Computed values

Within PBE+D3(BJ), a neutral Se-on-Zr antisite (next to 6 Se) in Zr3S2Se4 [P-3m1] (36-atom cell, from the pure elements) is found to have a formation enthalpy of 4.85 eV. The (010) facet of scotlandite (lead sulphite) (film 8.0 angstroms in thickness) was studied in PBEsol, where its γ_surf equals 0.43 J/m². Ca3Sr [Pm-3m] was studied in PBE, where its ΔEf equals 0.01 eV per atom. Within PBE, a (11-20)-oriented In3NAs2 surface [P3m1] (film 4.0 angstroms in thickness) is found to have an electron affinity χ of 3.78 eV. Pb substituting for Bi (site 2 of 2) in AlFeBi2O6 [R3] (1 out of 8) was studied in r²SCAN (remark: not the ground state), where its calculated width of the largest electronic gap close to EF equals 1.455 eV and its calculated HOMO-LUMO energy gap ΔEHL equals 0.000 eV. a (010)-oriented Al2B2As3Sb surface [Cm] (film 3.7 angstroms in thickness) was studied in PBEsol, where its IP equals 5.27 eV. chalcopyrite GaInSb2 was studied in PET-OMAD-S (machine-learned potential), where its shear modulus (VRH average) equals 21.87 GPa, its isotropic Young's modulus in the Voigt–Reuss–Hill (VRH) scheme equals 56.38 GPa, its elastic constant C11 equals 63.71 GPa, its elastic constant C12 equals 35.56 GPa, its elastic constant C13 equals 34.89 GPa and its elastic constant C33 equals 62.77 GPa. a (110)-oriented cubic strontium dichloride surface (film 17.1 angstroms in thickness) was studied in PBE, where its IP equals 6.00 eV. A free-standing 2D crystal of Sn2TiS3Se3 [R3] (layer count 1) was studied in PBE+D3(BJ) (remark: doubtful), where its electron work function equals 5.94 eV. Within TPSS, the (110) surface of NbN [I41md] (5.1 Å film) is found to have an IP of 2.86 eV. Within PBE, Al2FeB6 [R-3m] is found to have an elastic constant C13 of 53.88 GPa, an elastic constant C33 of 356.4 GPa, an elastic constant C44 of 59.78 GPa, a largest on-site spin moment of 1.788 μB and a Poisson's ratio from the Hill-averaged bulk and shear moduli of 0.257. Within PBE+D3(BJ), Ti2SeS2Te [P3m1] is found to have an electronic density of states near the Fermi level (within about 0.4 eV) of 0.591 states/eV per atom and a Ti2Se3Te–Ti2S3Te mixing energy (P3m1 endmembers as reference) of -11.12 meV atom⁻¹. Sb substituting for Bi in α-bismuth orthoniobate (1 out of 8) was studied in PBEsol, where its unit-cell edge length a equals 5.678 Å, its cell parameter along the b axis equals 11.69 Å, its lattice parameter c equals 4.986 Å, its average bond length at the dopant site (4 nearest neighbors) equals 2.112 Å and its volume change per atom equals -0.154 %. Al substituting for Zn in ZnCdMgO3 [Cm] (1 out of 6) was studied in PBEsol (remark: doubtful), where its substitution energy E_sub equals -3.56 eV. A free-standing 2D crystal of InLuAsCl was studied in PBEsol (remark: doubtful), where its IP equals 4.89 eV. When the (110) surface of InSb (F-43m) is measured, the electron affinity is 4.59 eV (single crystal, (110) face, photoelectric threshold minus gap). Within LDA, the (110) surface of zinc-blende InSb [F-43m] (13.7 Å film) is found to have an electron affinity χ of 4.18 eV. a (100)-oriented MoWSi4 surface [C2/m] (film 12.2 angstroms in thickness) was studied in PBEsol (remark: doubtful: it includes the strain energy of another functional's geometry), where its γ_surf equals 2.69 J/m². Measurements on Cu (fcc, Fm-3m) find a mean surface energy of 1.75 J/m². Within PET-OMat-S (machine-learned potential), the (10-11) surface of hcp Cu [P63/mmc] (3.9 Å film) is found to have a γ_surf of 1.54 J/m². A neutral H interstitial in 3C-SiC [F-43m] (54-atom cell, C-rich) was studied in PBE (remark: doubtful: it includes the strain energy of another functional's geometry), where its formation enthalpy equals 2.87 eV. a (110)-oriented ZnAgMg2 surface [Fm-3m] (film 7.0 angstroms in thickness) was studied in r²SCAN, where its electron work function equals 4.05 eV. Within rev-vdW-DF2, a (010)-oriented Zr2SiGe surface [P2_1/m] (film 5.8 angstroms in thickness) is found to have an electron work function of 3.98 eV. Sn2Ge4Se3Te3 [Cm] was studied in rev-vdW-DF2 (remark: doubtful: the gap is so narrow that the bands may be inverted), where its mh* (harmonic average over directions) equals 0.091 m₀. Ta2LiNaO6 [R3] was studied in MACE-MPA-0 (machine-learned potential), where its volume equals 12.5 Å³/atom. Within PBE, a thin film exposing the (110) face of vanadium monoboride (roughly 8 angstroms thick) is found to have an electronic density of states near the Fermi level (within about 0.2 eV) of 0.762 states/eV per atom.